| Formula | Space group | Case | Theory | Remark | Result |
|---|---|---|---|---|---|
| BiO₆TlW₂ | Pmm2 | - | r2SCAN | - | heat of formation -1.53 eV atom⁻¹ |
| Te₂Zr | - | 2D form | LDA | - | near-Fermi-level density of states (DOS, window half-width ≈ 0.2 eV) 0.345 states/eV per atom |
| CHfN₄Nb₃Zr | Imm2 | - | LDA | - | near-Fermi-level density of states (DOS, window half-width ≈ 0.2 eV) 0.414 states/eV per atom |
| WMoSe2Te2 | P3m1 | +2.25% biaxial strain in the (0001) plane | PBE+D3(BJ) | without LO-TO splitting | highest optical phonon frequency at Γ 314 cm-1 |